Computed values

rev-vdW-DF2//r2SCAN+rVV10 gives the reaction CoCp(CO)2 → Co(C5H5)(CO)* + CO* (CoCp(CO)2 = dicarbonyl(cyclopentadienyl)cobalt) at a full inhibitor layer of butanethiol (bound by BuSH → C4H9S* + ½ H2; 6.1 per nm²), less one molecule per cell, on Cu(111) (clean surface) (1.48 nm² surface unit cell) (remark: not checked against measurements; the top may be a constrained point on the way into the layer) a transition-state energy (relative to the separated reactants) of 1.42 eV, an activation barrier (from the adsorbed state) of 1.84 eV and a shift of the transition-state energy by the inhibitor (inhibited less uninhibited surface, each at its best site) of 2.02 eV. rev-vdW-DF2//r2SCAN+rVV10 gives the reaction Mo(cht)(CO)3 → C10H7MoO3* + H* (by C-H scission, on the surface's metal atoms; Mo(cht)(CO)3 = tricarbonyl(cycloheptatriene)molybdenum) at a full inhibitor layer of ethanol (bound by EtOH → C2H5O* + ½ H2; 6.7 per nm²) on bare (100) face of TiN (1.78 nm² surface unit cell) (remark: not checked against measurements; from a constrained structure, not a true saddle; other bonds change too) a transition-state energy (relative to the separated reactants) of 2.98 eV and a shift of the transition-state energy by the inhibitor (inhibited less uninhibited surface, each at its best site) of 3.14 eV. optB88-vdW//r2SCAN+rVV10 gives the reaction Hf(NMe2)4 → C8H23HfN4* + H* (by C-H scission, on the surface's metal atoms; Hf(NMe2)4 = tetrakis(dimethylamido)hafnium) at a full inhibitor layer of aniline (bound by aniline → C6H6N* + ½ H2; 4.0 per nm²) on (2×2)-O/Ru(0001) with 1/4 ML of O at hcp sites (1.76 nm² surface unit cell) (remark: not checked against measurements) a transition-state energy (relative to the separated reactants) of 0.71 eV, an activation barrier (from the adsorbed state) of 1.59 eV and a shift of the transition-state energy by the inhibitor (inhibited less uninhibited surface, each at its best site) of 2.77 eV. r2SCAN+rVV10 gives the reaction AlCl3 → AlCl3* (between the inhibitors) at a full inhibitor layer of butanethiol (bound by BuSH → C4H9S* + ½ H2; 6.1 per nm²), less one molecule per cell, on W(110) (clean surface) (1.48 nm² surface unit cell) (remark: not checked against measurements; the inhibitors move aside, over an unknown barrier; the reference layer relaxed to a lower form; the top may be a constrained point on the way into the layer) a transition-state energy (relative to the separated reactants) of 0.32 eV and an activation barrier (from the adsorbed state) of 0.84 eV. rev-vdW-DF2//r2SCAN+rVV10 gives the reaction O-H* + ZnEt2 → O-ZnEt* + C2H6 (ZnEt2 = diethylzinc) at a full inhibitor layer of aniline (bound by aniline + OH* → C6H6N* + H2O; 4.2 per nm²), less one molecule per cell, on amorphous HfO2 with 6.7 OH per nm² (1.19 nm² cell) (remark: not checked against measurements; one patch of a glass that a learned potential made) a transition-state energy (relative to the separated reactants) of 0.13 eV, an activation barrier (from the adsorbed state) of 0.69 eV, a shift of the transition-state energy by the inhibitor (inhibited less uninhibited surface, each at its best site) of 0.31 eV, a reaction energy (from the separated reactants to the adsorbed products) of -1.41 eV and a reaction energy (from the separated reactants to the separated products) of -1.45 eV. r2SCAN+rVV10 gives the reaction [C4H12NSi]* + CoCp(CO)2 → [C4H12NSi]Co(C5H5)(CO)* + CO (CoCp(CO)2 = dicarbonyl(cyclopentadienyl)cobalt) at a full inhibitor layer of bis(dimethylamino)dimethylsilane (bound by SiMe2(NMe2)2 + H* → SiC4H12N* + C2H7N; 2.1 per nm²) on amorphous SiO2 surface bearing 4.1 OH groups per nm² (1.45 nm² surface unit cell) (remark: not checked against measurements; one patch of a glass that a learned potential made; the slab has a lower form) a transition-state energy (relative to the separated reactants) of 1.43 eV, an activation barrier (from the adsorbed state) of 2.09 eV, a reaction energy (from the separated reactants to the adsorbed products) of 1.35 eV and a reaction energy (from the separated reactants to the separated products) of 1.55 eV.